First-principles data

mBEEF predicts that the point defect Au(Zn)× (site 1 of 3) in intermetallic La₂AuZn₄Al₃ (P-4m2, #115) (30-atom host supercell) has a density of states within about 0.4 eV of the Fermi level of 0.503 states/eV per atom.
PBEsol gives the (100) surface of neodymium cobalt boride (NdCo₂B₂) (I4/mmm, #139) (3.5 Å thick) a mean distance to the nearest neighbour of 2.087 Å, a distance between the film's outermost nuclei of 2.763 Å and a shortest distance between two atoms of 1.837 Å.